Compound & Symmetry & System & Functional & Remark & Result \\
\hline
Li5AlO4 & Pmmn & (010) surface, 6.4 Å film & PBE0@PBE & - & calculated E$_{gap}$ 5.26 eV \\
Ga2AlPAs2 & Imm2 & - & DFT-PBEsol & - & effective mass of electrons 0.07 mₑ \\
monoclinic W$_2$S$_3$Se & C2/m, no. 12 & Bi replacing W (next to 4 S and 2 Se), on 1 of 8 sublattice sites & r2SCAN+rVV10 & doubtful: it includes the strain energy of another functional's geometry & ΔE$_{sub}$ 6.28 eV \\
ZrVS$_4$ & - & 2D form & PW91 & - & density of electronic states g(E) within roughly 0.4 eV on either side of the Fermi level 0.465 states/eV per atom; spin polarization ratio near the Fermi energy 87.85 %; largest atomic spin magnetic moment 1.186 Bohr magnetons \\